DFT results

At the r²SCAN+rVV10 level, PtCoO2(01-12) grown on IrAs3(110) shows a shortest distance across the interface of 2.23 angstrom and an interface dipole potential of 0.768 eV.
At the r²SCAN+rVV10 level, rhombohedral LaAlO3(10-14) grown on Sc4C3(110), coincidence cell 3 shows a shortest distance across the interface of 2.08 angstrom.
According to r²SCAN+rVV10, Er2O2Se(01-11) grown on SnO2(101) has a work per unit area to separate the interface into two free surfaces of 1.92 J/m^2, a shortest distance across the interface of 2.09 angstrom and an interface dipole potential of -1.18 eV.
According to r²SCAN+rVV10 with HSE06 band edges, R-3m Bi2Se3(0001) on Ibam Ba2ZnSb2(110) has a valence band lineup (Bi2Se3 measured from Ba2ZnSb2) of -1.38 eV and a conduction band lineup (Bi2Se3 measured from Ba2ZnSb2) of -1.77 eV.